Formula  Space group  System  Functional  Result
Ti2Ga  No. 194  -  GGA-PBEsol  elastic constant C33 239.5 GPa; elastic constant C44 70.81 GPa; Poisson's ratio (Voigt–Reuss–Hill average) 0.275; longitudinal acoustic velocity (polycrystalline average) 6.158 km/s; polycrystalline transverse sound velocity 3.429 km/s; elastic-constant Debye temperature T_D 455.5 K
Ti2Pt2Au2InAl  P-4m2  -  GGA-PBEsol  elastic constant C33 183.7 GPa; elastic constant C44 42.87 GPa; Poisson's ratio (Voigt–Reuss–Hill average) 0.411; longitudinal acoustic velocity (polycrystalline average) 3.963 km/s; polycrystalline transverse sound velocity 1.544 km/s; elastic-constant Debye temperature T_D 205.4 K
Ta2WReP4  P-6m2  -  GGA-PBEsol  elastic constant C33 489.0 GPa; elastic constant C44 195.0 GPa; Poisson's ratio (Voigt–Reuss–Hill average) 0.268; longitudinal acoustic velocity (polycrystalline average) 5.836 km/s; polycrystalline transverse sound velocity 3.286 km/s; elastic-constant Debye temperature T_D 444.4 K
NbRh2Al3  No. 123  -  LDA  elastic constant C33 261.7 GPa; elastic constant C44 126.7 GPa; Poisson's ratio (Voigt–Reuss–Hill average) 0.291; longitudinal acoustic velocity (polycrystalline average) 6.558 km/s; polycrystalline transverse sound velocity 3.560 km/s; elastic-constant Debye temperature T_D 490.8 K
Ag2CuAl3  No. 156  -  GGA-PBEsol  elastic constant C33 223.9 GPa; elastic constant C44 41.73 GPa; direction-averaged Drude plasma frequency 6.792 eV; in-plane Drude plasma frequency 7.041 eV; Drude plasma frequency for light polarized along c 6.264 eV; mean ρ_0 × λ over crystal directions 10.82 10⁻¹⁶ Ω m²
YPd6Sb  No. 123  -  GGA-PBEsol  elastic constant C33 225.5 GPa; elastic constant C44 71.51 GPa; Poisson's ratio (Voigt–Reuss–Hill average) 0.353; longitudinal acoustic velocity (polycrystalline average) 4.628 km/s; polycrystalline transverse sound velocity 2.207 km/s; elastic-constant Debye temperature T_D 291.9 K
Pt3Cd2Cu  No. 164  -  GGA-PBEsol  elastic constant C33 283.2 GPa; elastic constant C44 46.00 GPa; direction-averaged Drude plasma frequency 6.598 eV; in-plane Drude plasma frequency 6.768 eV; Drude plasma frequency for light polarized along c 6.244 eV; mean ρ_0 × λ over crystal directions 8.295 10⁻¹⁶ Ω m²
V6CN2  No. 149  -  HSE12  elastic constant C33 547.6 GPa; elastic constant C44 171.1 GPa; Poisson's ratio (Voigt–Reuss–Hill average) 0.272; longitudinal acoustic velocity (polycrystalline average) 9.197 km/s; polycrystalline transverse sound velocity 5.148 km/s; elastic-constant Debye temperature T_D 788.0 K
TaMoCo6  P4/mmm  -  GGA-PBEsol  elastic constant C33 440.0 GPa; elastic constant C44 194.0 GPa; Poisson's ratio (Voigt–Reuss–Hill average) 0.263; longitudinal acoustic velocity (polycrystalline average) 6.551 km/s; polycrystalline transverse sound velocity 3.715 km/s; elastic-constant Debye temperature T_D 547.5 K
Ba2CoAuN  P4/mmm  -  GGA-PBEsol  elastic constant C33 252.5 GPa; elastic constant C44 20.03 GPa; Poisson's ratio (Voigt–Reuss–Hill average) 0.301; longitudinal acoustic velocity (polycrystalline average) 3.729 km/s; polycrystalline transverse sound velocity 1.991 km/s; elastic-constant Debye temperature T_D 234.6 K
Al2B2P3As  No. 156  -  BEEF-vdW  elastic constant C33 282.9 GPa; elastic constant C44 45.17 GPa; Poisson's ratio (Voigt–Reuss–Hill average) 0.238; Vickers hardness (empirical model) 9.261 GPa; longitudinal acoustic velocity (polycrystalline average) 7.677 km/s; polycrystalline transverse sound velocity 4.504 km/s
YMgB4  P6/mmm  1 + 1 superlattice  GGA-PBEsol  elastic constant C33 279.7 GPa; elastic constant C44 76.98 GPa; direction-averaged Drude plasma frequency 4.095 eV; in-plane Drude plasma frequency 4.338 eV; Drude plasma frequency for light polarized along c 3.561 eV; mean ρ_0 × λ over crystal directions 15.01 10⁻¹⁶ Ω m²